Computed values

According to BLYP, CuCrTiS4 (Ima2, #46) (remark: doubtful: it includes the strain energy of another functional's geometry) has a ΔH_f of -1.0 eV atom⁻¹.